DFT results

Q: What does PET-OMAD, harmonic (on a structure that the potential relaxed and DFT didn't) give for MoTi4Sb [P4/mmm]?
A: The wavenumber of the lowest-lying q = 0 optical phonon computed with an ML potential (negative for an unstable mode) is 95 cm-1, the maximum phonon frequency at Γ from a machine-learned interatomic potential (no NAC) is 269 cm-1, the minimum phonon frequency over cell-doubling q-points with a machine-learned interatomic potential (negative values denote imaginary frequencies) is 10 cm-1, the largest imaginary phonon frequency from a machine-learning potential (given as negative, 0 if none) is 0 cm-1, the maximum phonon frequency (machine-learning potential) is 283 cm-1 and the ⟨ωph⟩ (ML potential) is 172 cm-1.

Q: What does PET-OMAD, harmonic, on a structure that the potential relaxed and DFT didn't give for Hg2AgSc [Fm-3m]?
A: The wavenumber of the lowest-lying q = 0 optical phonon computed with an ML potential (negative for an unstable mode) is 89 cm-1, the maximum phonon frequency at Γ from a machine-learned interatomic potential (no NAC) is 183 cm-1, the minimum phonon frequency over cell-doubling q-points with a machine-learned interatomic potential (negative values denote imaginary frequencies) is -7 cm-1, the largest imaginary phonon frequency from a machine-learning potential (given as negative, 0 if none) is -7 cm-1 and the maximum phonon frequency (machine-learning potential) is 194 cm-1.

Q: What does a learned potential, harmonic, on a structure that the potential relaxed and DFT didn't give for LaAu3TlIn3 [Pmm2] (element: La)?
A: The wavenumber of the lowest-lying q = 0 optical phonon computed with an ML potential (negative for an unstable mode) is 30 cm-1, the maximum phonon frequency at Γ from a machine-learned interatomic potential (no NAC) is 169 cm-1, the minimum phonon frequency over cell-doubling q-points with a machine-learned interatomic potential (negative values denote imaginary frequencies) is 19 cm-1, the largest imaginary phonon frequency from a machine-learning potential (given as negative, 0 if none) is 0 cm-1, the maximum phonon frequency (machine-learning potential) is 185 cm-1 and the ⟨ωph⟩ (ML potential) is 95 cm-1.

Q: What does a learned potential, harmonic, on a structure that the potential relaxed and DFT didn't give for TiCaN2 [P4/nmm]?
A: The wavenumber of the lowest-lying q = 0 optical phonon computed with an ML potential (negative for an unstable mode) is 144 cm-1, the maximum phonon frequency at Γ from a machine-learned interatomic potential (no NAC) is 847 cm-1, the minimum phonon frequency over cell-doubling q-points with a machine-learned interatomic potential (negative values denote imaginary frequencies) is 88 cm-1, the largest imaginary phonon frequency from a machine-learning potential (given as negative, 0 if none) is -37 cm-1 and the maximum phonon frequency (machine-learning potential) is 873 cm-1.